Computed values

| Crystal | Space group | Method | ΔHf [eV/atom] |
|---|---|---|---|
| La3Ga | Pm-3m | r²SCAN | -0.31 |
| MgTeO4 | Cmcm | r²SCAN | -1.60 |